DFT results

PBEsol ΔSCF on HSE06 geometries gives a Si atom (bonded to 3 Si at 2.38 to 2.41 Å; 0.0 Å from the defect's centre; 0.5 Å into the Si0.75Ge0.25 from the interface) at a Si dangling bond (backed by three Si) (charge -1; 0.5 Å into the Si0.75Ge0.25 from the interface) in a stack of SiO2/Si0.75Ge0.25(001) strained to Si (remark: atoms' shifts narrowly missed their lab check; one small model of the interface; the alloy is an ordered stand-in; the frozen core made Si's shifts 12% too large in test molecules) a Si 2p binding energy shift referenced to the average in the interior of defect-free Si0.75Ge0.25 of -1.17 eV, a Si 2p ΔBE (initial-state part, ref. mean BE inside Si0.75Ge0.25 without the defect) of -1.08 eV and a final-state contribution to the Si 2p binding-energy shift relative to the mean line inside defect-free Si0.75Ge0.25 of -0.09 eV.

r2SCAN on HSE06 geometries gives a vacant oxygen site adjacent to substitutional tungsten on the hafnium site in monoclinic hafnium(IV) oxide (charge +2, spin 1, on the O site with 3 Hf at a mean 2.08 Å, about C1 symmetry, nucleus: O with 1 W at 2.17 Å and 3 Hf at 2.17 to 2.23 Å, 2.17 Å from the atom with the most spin) a ¹⁷O nuclear quadrupole coupling e²Qq/h of -1.23 MHz and a net unpaired spin inside the atomic Voronoi polyhedron of 0.051 electrons.

r2SCAN gives substitutional boron on the gallium site adjacent to substitutional arsenic on the nitrogen site in gallium mononitride (charge 0, Cs symmetry, local vibrational mode: the 4th highest of 5, in a phonon gap) (remark: its lab check passed, but had no case like this) an ω_harm of 432 cm^-1 and a mode wavenumber in the harmonic approximation (defect B as B-10 rather than B-11) of 436 cm^-1.

r2SCAN ΔSCF on r2SCAN+rVV10 geometries predicts that a C atom (bonded to 2 H, C and S) of intact adsorbed BuSH on bare Co(0001) (coverage 1.19 per nm²) (remark: its lab check passed, but had no case like this; at best metastable, as a reacted form is lower) has a C 1s BE (vs. EF, one-point calibration to experiment) of 285.08 eV.